crystal, symmetry, case, method, density of states N(E) averaged over approximately E_F ± 0.4 eV [states/eV per atom]
titanium tantalum niobium nitride Ti3Ta2Nb2N7, "Cm, monoclinic", -, DFT (r2SCAN), 0.489
D022 Al3Ti, -, "Ta at the Ti position (Ta(Ti)), sublattice concentration 1/9", vdW-DF-cx, 0.422
La-Ga-Al compound LaGaAl3, "I4mm, tetragonal", "neutral La on the Al site (La(Al)) (4-fold site), simulation box of 45 atoms", OFR2, 0.472
Zr-Au-Sn compound Zr6AuSn, "Pm-3, cubic", "neutral Zr vacancy defect (Vac(Zr)), simulation box of 32 atoms", DFT (r2SCAN), 0.930